Simulation summary

| Formula | Space group | System | Method | Remark | Result | experiment |
|---|---|---|---|---|---|---|
| Li2LuCl5 | I4/m | -2.25% uniaxial strain along [110] | DFT (r2SCAN) | doubtful | conduction-band effective mass 1.04 m0 | - |
| rock salt lanthanum monophosphide | Fm$\bar{3}$m | +2.4% isotropic strain within the (001) plane | RPBE | - | lowest optical-branch frequency at the BZ center (negative for an imaginary mode) 115.8 cm^-1 | - |
| α-quartz GeO2 | P3221 | - | GW (G₀W₀@PBEsol) | - | calculated E$_{g}$ 6.12 eV | band gap = 6.6 eV (hexagonal, quartz type) |
| Ta$_{2}$V$_{3}$CN$_{4}$ | Amm2 | - | PET-OMat-S (machine-learned potential) | - | V/N 9.7 A^3/atom | - |
| MgZn2O3 | C2/m | C2/m order with 50% unlike pairs | PBE+D3(BJ) | doubtful: it includes the strain energy of another functional's geometry | formation energy -1.85 eV atom⁻¹ | - |
| W$_{3}$Ge$_{2}$Si$_{4}$ | I4/mmm | +1.5% isotropic strain within the (001) plane | revPBE | - | density of states within about 0.2 eV of the Fermi energy 0.125 states/eV per atom | - |
| manganese(IV) oxide | P4$_{2}$nm | - | rSCAN | doubtful | conduction-band effective mass 1.24 m0 | - |
| MgHgZn$_{2}$ | Fm$\bar{3}$m | using the MgAuZn$_{2}$ cell parameters | PW91 | - | density of states within about 0.2 eV of the Fermi energy 0.282 states/eV per atom; mean Fermi speed 12.02 10⁵ m/s | - |
| ScAlO3 | R3c | +3% biaxial strain in the (0001) plane | GLLB-SC | - | calculated E$_{g}$ 7.46 eV | - |
| Si$_{3}$GeSn$_{2}$ | I$\bar{4}$m2 | - | SevenNet-l3i5 (machine-learned potential) | without LO-TO splitting | highest Γ-point phonon frequency 325 cm^-1 | - |
| Ag3Cu3Sn2 | Pm | +2% uniaxial strain along [001], other dimensions held | PET-MAD-S 1.6 (machine-learned potential) | - | elastic strain energy 2.492 meV per atom; tension-positive uniaxial stress 2.348 GPa | - |
| KSbS2 | R-3m | - | PET-MAD-S 1.6+D3(BJ) (machine-learned potential) | - | V/N 25.8 A^3/atom | - |
| rutile hafnium(IV) oxide | P4$_{2}$/mnm | - | DFT (PBEsol) | - | mean nearest-neighbour distance 2.087 Å; a-axis lattice constant 4.839 Å; c-axis length 3.215 Å; mean distance d$_{avg}$ of the 6 nearest atoms from the Hf site 2.089 Å | - |
| Cd3Be3S5Se | Cm | - | PET-OMat-S (machine-learned potential) | - | lowest optical-branch frequency at the BZ center (negative for an imaginary mode) 39.74 cm^-1 | - |
| thiospinel CuTi$_{2}$S$_{4}$ | Fd$\bar{3}$m | (001) biaxial strain, ε$_{∥}$ = +2%, ε$_{⊥}$ = 0 | DFT (r2SCAN) | - | elastic strain energy 9.177 meV per atom; ⟨σ$_{∥}$⟩ (tension positive) 4.129 GPa | - |
| LiBr | Pm-3m | - | DFT (PBEsol) | - | formation energy -1.41 eV atom⁻¹ | LiBr (NaCl type, Fm-3m): formation enthalpy = -83.9 kcal/mol (298 K) |
| BaSrO$_{2}$ | P4/mmm | under 3 GPa | DFT (PBE) | - | V/N 19.6 A^3/atom | - |
| In$_{2}$AlN$_{2}$As | Pm | (010) biaxial strain, ε$_{∥}$ = +1.6%, ε$_{⊥}$ = 0 | revPBE | - | density of states within about 0.4 eV of the Fermi energy 0.130 states/eV per atom | - |
| In3P2Sb | I-4m2 | - | DFT (PBE) | - | compression modulus 50 GPa | - |
| Zn2HgS2Se | Cm | - | HSE06@PBE | - | calculated direct band gap 1.931 eV | - |
| PtPd$_{2}$Cd | C2/m | - | DFT (PBEsol) | without LO-TO splitting | highest Γ-point phonon frequency 215 cm^-1 | - |
| YInAl2N4 | Pmmm | - | HSE06@PBE | - | calculated direct band gap 2.353 eV | - |
| Cs$_{4}$CdPb$_{3}$Br$_{12}$ | Im$\bar{3}$m | - | SCAN | - | calculated direct band gap 2.733 eV | - |
| Nb$_{3}$W$_{3}$C$_{5}$ | Cm | - | DFT (PBE) | - | V/N 11.7 A^3/atom | - |